When Ag2MnSnS4 (monoclinic) is measured, the band gap is 2.0 eV.
Task: estimate the r2SCANh result for Ag2MnSnS4 in I-42m.
Answer: calculated band gap 1.62 eV

Task: estimate the GGA-PBEsol result for InBiTa2O8 in P-1 (+1.6% biaxial strain in the (001) plane).
Answer: volume 12.9 Å³/atom

Task: estimate the GGA-PBEsol result for BaY$_2$ZnSe$_5$ in I4/mcm.
Answer: hole mass (harmonic mean over directions) 0.518 m_e, shear modulus (Hill average) 28.67 GPa, Young's modulus (Hill average) 74.24 GPa, elastic constant C11 91.01 GPa and elastic constant C12 46.50 GPa

Q: What does PBEsol+DMFT give for TiFe$_2$Co$_2$Au in Imm2 (under biaxial strain of +2% in the (001) plane)?
A: The calculated band gap is 0.00 eV.

Task: estimate the PET-OMat-S (machine-learned potential) result for NaTlFe$_2$S$_4$ in C2.
Answer: energy of formation -0.53 eV/atom

Task: estimate the r²SCAN result for AlNiCu in Imma.
Answer: volume 12.3 Å³/atom

Q: What does PET-MAD-S 1.6 (machine-learned potential) give for Cs2SI4 in I4/mmm (remark: without LO-TO splitting)?
A: The top optical phonon is 173 cm-1.

Q: What does r2SCAN+rVV10 give for NbMoSeTe3 in P3m1 (+3% biaxial strain in the (0001) plane, other dimensions held)?
A: The spin polarisation near the Fermi level is -63.41 %, the largest spin moment on one atom is 0.625 μB, the energy relative to the unstrained cell is 21.72 meV/atom and the mean in-plane stress, positive in tension is 4.302 GPa.